the YIr3Ga2(0001) surface [P6/mmm] (YGa2 termination above 3 Ir) was studied in DFT (r2SCAN), where its vacuum work function equals 4.1 eV.